DFT results

1. Hf(CH3O)(MeCp)2(CH2) adsorbed on Hf/N-terminated HfN(100): rev-vdW-DF2 smallest bond length between C of the adsorbate and Hf of the surface 2.38 angstrom, smallest bond length between O of the adsorbate and Hf of the surface 2.25 angstrom, longest Hf-C bond length in the adsorbate 2.63 angstrom, longest intra-adsorbate C-C bond length 1.49 angstrom, r(Hf–O) within the adsorbate 2.16 angstrom, r(C–O) within the adsorbate 1.43 angstrom